Simulation summary

Calculations on InGaS2 (P-3m1) (on the lattice of InGaSe2) with PET-OMAD-S+D3(BJ) (machine-learned potential) (remark: without LO-TO splitting) yield a highest Γ-point phonon frequency of 300 cm^-1.